Calculated properties

[PET-MAD-S 1.6 (machine-learned potential)] TiSe₂ in Pa3̄, no. 205, at 2 GPa (remark: doubtful: it includes the strain energy of another functional's geometry): enthalpy referenced to the octahedrally coordinated 1T polymorph = 319.8 meV atom⁻¹